Simulation summary

We ran PBEsol at r2SCAN's lattice on a nearest-neighbor In_Hf–N_O pair in monoclinic HfO2 (P21/c) (charge +3, at a 3-fold site of O, C1 symmetry) and found that its mean distance from N to 2 O neighbours (for the defect's N) is 1.364 Å.